Computed values

crystal & method & remark & substitutional titanium energy relative to the most stable titanium state there [eV] & relative stability of the Ti_Ru–V_Ru pair (energy above the most stable Ti state there) [eV] & energy of the Ti interstitial/interstitialcy relative to the lowest-energy Ti configuration there [eV] \\
\hline
Ti diffusion along the (21-31) twin boundary in hcp Ru & RPBE & the same calculation in r2SCAN missed its lab check & 0.00 & 0.89 & 1.34 \\